DFT-PBEsol run on Al6Se5S, isolated sheet, both in-plane lattice constants changed by +0.5% finished: ionisation energy = 5.9 eV